Computed values

compound, case, functional, nearest-neighbor Ag-O distance (charge state -2) [angstrom], displacement of Ag from the lattice site in charge state -2 [angstrom], nearest-neighbor Ag-O distance (charge state -3) [angstrom], displacement of Ag from the lattice site in charge state -3 [angstrom]
rutile TiO2, Ag at the Ti position, DD-RSH-CAM, 2.10, 0.00, 2.21, 0.00